First-principles data

Compound & Symmetry & Functional & Real relative permittivity (n² − k²) at 633 nm & ε2 at 633 nm \\
\hline
tetragonal Ca4BiAsN & I4mm, tetragonal & r²SCAN+rVV10 & 3.3 & 0.37 \\
orthorhombic Sc6Ru5Si & Cmmm, orthorhombic & r²SCAN & 0.67 & 15 \\
BaCu4As2 & R-3m & r²SCAN & 9.0 & 18 \\
Rb2PaW3O12 & R-3m & r²SCAN & 4.2 & 0.11 \\